DFT results

aqueous cleavage of the Si-As bond of SiH2(OH)-AsH2 (a cluster model of arsenic-doped silicon) by OH⁻ with N(CH3)4⁺, 3 additional explicit water molecules, 1 M preassociated etchant, associative pathway
functional: ωB97M-V/SMD//B3LYP-D4
remark: this method missed its lab check
gas-phase electronic contribution to the activation free energy at 25 °C: 11.9 kJ/mol
implicit solvation contribution to the free energy barrier at 25 °C: 41.8 kJ/mol
contribution of the zero-point energy change to the free energy of activation at 25 °C: -5.2 kJ/mol
ΔH‡_thermal (25 °C, excl. ZPE): -6.3 kJ/mol
ΔG‡ − ΔH‡ at 25 °C (entropic term, −TΔS‡): 17.6 kJ/mol

Ta–O bond cleavage in TaO(OH)2-OTaO(OH)2 (a cluster model of Ta2O5) by HF2⁻ in aqueous solution, 1 M etchant, 2 more waters treated explicitly, bond from the metal to the incoming group forms first
functional: ωB97M-V/SMD//B3LYP-D4
remark: this method missed its lab check; the metal has fewer neighbors than in many solids, so may react far more easily than its film; the metal may hold too few waters; ωB97M-V's barriers on metals are below measured ones; forms with a further bridge, which can be much lower, were left out
gas-phase electronic contribution to the activation free energy at 25 °C: 129.6 kJ/mol
implicit solvation contribution to the free energy barrier at 25 °C: -61.6 kJ/mol
contribution of the zero-point energy change to the free energy of activation at 25 °C: 1.7 kJ/mol
ΔH‡_thermal (25 °C, excl. ZPE): -1.7 kJ/mol
ΔG‡ − ΔH‡ at 25 °C (entropic term, −TΔS‡): 2.0 kJ/mol

Si–O bond scission in aqueous Si(OSiH3)3-OH, a molecular model of SiO2, by H2O with the aid of NH3, associative attack at 1 molar etchant, with 3 more water molecules included explicitly
functional: ωB97M-V/SMD//B3LYP-D4
remark: this method missed its lab check
gas-phase electronic contribution to the activation free energy at 25 °C: -37.8 kJ/mol
implicit solvation contribution to the free energy barrier at 25 °C: 19.5 kJ/mol
contribution of the zero-point energy change to the free energy of activation at 25 °C: 13.4 kJ/mol
ΔH‡_thermal (25 °C, excl. ZPE): -3.8 kJ/mol
ΔG‡ − ΔH‡ at 25 °C (entropic term, −TΔS‡): 67.0 kJ/mol

Hf–N bond cleavage in HfF3-NH2 (a cluster model of an oxidized hafnium nitride surface) by HF in aqueous solution, 1 M etchant, 3 more waters treated explicitly, bond from the metal to the incoming group forms first
functional: ωB97M-V/SMD//B3LYP-D4
remark: this method missed its lab check; the metal has fewer neighbors than in many solids, so may react far more easily than its film; the metal may hold too few waters; ωB97M-V's barriers on metals are below measured ones
gas-phase electronic contribution to the activation free energy at 25 °C: 75.8 kJ/mol
implicit solvation contribution to the free energy barrier at 25 °C: -35.7 kJ/mol
contribution of the zero-point energy change to the free energy of activation at 25 °C: -0.3 kJ/mol
ΔH‡_thermal (25 °C, excl. ZPE): -1.6 kJ/mol
ΔG‡ − ΔH‡ at 25 °C (entropic term, −TΔS‡): 5.0 kJ/mol

In–O bond-breaking reaction between HF2⁻ and In(OH)2(H2O)-OSi(OH)3 (indium silicate in the cluster approximation) under aqueous conditions, 1 M etchant, 3 more waters treated explicitly, bond from the metal to the incoming group forms first
functional: ωB97M-V/SMD//B3LYP-D4
remark: this method missed its lab check; the metal has fewer neighbors than in many solids, so may react far more easily than its film; the metal may hold too few waters; ωB97M-V's barriers on metals are below measured ones; forms with a further bridge, which can be much lower, were left out
gas-phase electronic contribution to the activation free energy at 25 °C: 14.9 kJ/mol
implicit solvation contribution to the free energy barrier at 25 °C: 21.4 kJ/mol
contribution of the zero-point energy change to the free energy of activation at 25 °C: -2.9 kJ/mol
ΔH‡_thermal (25 °C, excl. ZPE): -2.4 kJ/mol
ΔG‡ − ΔH‡ at 25 °C (entropic term, −TΔS‡): 4.3 kJ/mol

the aqueous cleavage of the Si-O bond of SiH2(GeH3)-OH (a cluster model of SiGe) by HF2⁻, 3 further explicit waters, etchant at 1 mol/L, associative path
functional: ωB97M-V/SMD//B3LYP-D4
remark: this method missed its lab check; rough, as its top isn't a saddle
gas-phase electronic contribution to the activation free energy at 25 °C: -25.7 kJ/mol
implicit solvation contribution to the free energy barrier at 25 °C: 22.4 kJ/mol
contribution of the zero-point energy change to the free energy of activation at 25 °C: 6.4 kJ/mol
ΔH‡_thermal (25 °C, excl. ZPE): 0.5 kJ/mol
ΔG‡ − ΔH‡ at 25 °C (entropic term, −TΔS‡): 48.5 kJ/mol

aqueous-phase oxidation by H2O2 of the Si-H bond in silicon modeled as a SiH(SiH3)(OH)-H cluster, 3 additional explicit water molecules, 1 M etchant, stepwise oxidation
functional: ωB97M-V/SMD//B3LYP-D4
remark: this method missed its lab check
gas-phase electronic contribution to the activation free energy at 25 °C: 33.8 kJ/mol
implicit solvation contribution to the free energy barrier at 25 °C: 35.9 kJ/mol
contribution of the zero-point energy change to the free energy of activation at 25 °C: 0.3 kJ/mol
ΔH‡_thermal (25 °C, excl. ZPE): -3.7 kJ/mol
ΔG‡ − ΔH‡ at 25 °C (entropic term, −TΔS‡): 57.4 kJ/mol

the aqueous cleavage of the In-O bond of In(OH)2(H2O)-OZn(OH)(H2O)2 (a cluster model of an oxide of In, Ga, Zn or Sn, such as IGZO or ITO) by H3PO4, 3 further explicit waters, etchant at 1 mol/L, a path on which the metal first binds the new group
functional: ωB97M-V/SMD//B3LYP-D4
remark: this method missed its lab check; the metal has fewer neighbors than in many solids, so may react far more easily than its film; the metal may hold too few waters; ωB97M-V's barriers on metals are below measured ones; forms with a further bridge, which can be much lower, were left out
gas-phase electronic contribution to the activation free energy at 25 °C: -17.9 kJ/mol
implicit solvation contribution to the free energy barrier at 25 °C: 55.4 kJ/mol
contribution of the zero-point energy change to the free energy of activation at 25 °C: -7.0 kJ/mol
ΔH‡_thermal (25 °C, excl. ZPE): -5.6 kJ/mol
ΔG‡ − ΔH‡ at 25 °C (entropic term, −TΔS‡): 11.0 kJ/mol

Si–O bond cleavage in SiF3-OSiH3 (a cluster model of SiO2) by HF2⁻ in aqueous solution, associative attack at 1 molar etchant, with 2 more water molecules included explicitly
functional: ωB97M-V/SMD//B3LYP-D4
remark: this method missed its lab check; rough, as its top isn't a saddle
gas-phase electronic contribution to the activation free energy at 25 °C: -44.5 kJ/mol
implicit solvation contribution to the free energy barrier at 25 °C: 19.6 kJ/mol
contribution of the zero-point energy change to the free energy of activation at 25 °C: 3.0 kJ/mol
ΔH‡_thermal (25 °C, excl. ZPE): 2.4 kJ/mol
ΔG‡ − ΔH‡ at 25 °C (entropic term, −TΔS‡): 45.7 kJ/mol

cleavage of the Cd–S bond by HCl in water for the Cd(OH)(H2O)2-SH cluster model of CdS, with 3 extra waters treated explicitly, 1 mol L⁻¹ preassembled etchant, metal first coordinates the incoming group
functional: ωB97M-V/SMD//B3LYP-D4
remark: this method missed its lab check; the metal has fewer neighbors than in many solids, so may react far more easily than its film; the metal may hold too few waters; ωB97M-V's barriers on metals are below measured ones
gas-phase electronic contribution to the activation free energy at 25 °C: 125.2 kJ/mol
implicit solvation contribution to the free energy barrier at 25 °C: -64.3 kJ/mol
contribution of the zero-point energy change to the free energy of activation at 25 °C: -3.7 kJ/mol
ΔH‡_thermal (25 °C, excl. ZPE): -0.7 kJ/mol
ΔG‡ − ΔH‡ at 25 °C (entropic term, −TΔS‡): 1.7 kJ/mol

Si–N scission of a water-solvated silicon nitride cluster (Si(NH2)(OH)2-NH2) by H3PO4 in combination with the H3O⁺ cation, 3 additional explicit water molecules, 1 M preassociated etchant, associative pathway
functional: ωB97M-V/SMD//B3LYP-D4
remark: this method missed its lab check; ωB97M-V's Si-N barriers are far below those from measured etch rates
gas-phase electronic contribution to the activation free energy at 25 °C: 56.4 kJ/mol
implicit solvation contribution to the free energy barrier at 25 °C: 1.7 kJ/mol
contribution of the zero-point energy change to the free energy of activation at 25 °C: -17.6 kJ/mol
ΔH‡_thermal (25 °C, excl. ZPE): 4.7 kJ/mol
ΔG‡ − ΔH‡ at 25 °C (entropic term, −TΔS‡): -11.2 kJ/mol

H3O⁺-promoted hydrolysis in water of the Sn-O bond in SnF3-OSi(OH)3, a cluster model of tin silicate, hydrolysis reaction, 3 additional explicit waters, etchant concentration 1 mol/L
functional: ωB97M-V/SMD//B3LYP-D4
remark: this method missed its lab check; the metal has fewer neighbors than in many solids, so may react far more easily than its film; the metal may hold too few waters; ωB97M-V's barriers on metals are below measured ones; forms with a further bridge, which can be much lower, were left out
gas-phase electronic contribution to the activation free energy at 25 °C: 36.5 kJ/mol
implicit solvation contribution to the free energy barrier at 25 °C: 13.1 kJ/mol
contribution of the zero-point energy change to the free energy of activation at 25 °C: -2.8 kJ/mol
ΔH‡_thermal (25 °C, excl. ZPE): 0.5 kJ/mol
ΔG‡ − ΔH‡ at 25 °C (entropic term, −TΔS‡): -0.5 kJ/mol